r²SCAN+D3(BJ)+SOC run on orthorhombic InRu3Sc2 (space group Cmmm), neutral scandium vacancy, 24-atom supercell, referenced to the pure elements (remark: doubtful: it includes the strain energy of another functional's geometry) finished: ΔEf = 4.7 eV